DFT results

Formula  Space group  System  Theory  Remark  Result
MgSnN2  Pna21  interstitial Ag  r2SCAN  -  V(host + one Ag atom) − V(host) 22.3 Å³; net cell magnetic moment change ΔM for one added Ag atom 0.00 μB
Ti2S  Pnnm  Ag_i  r2SCAN  with one S atom pushed out of its site  V(host + one Ag atom) − V(host) 29.0 Å³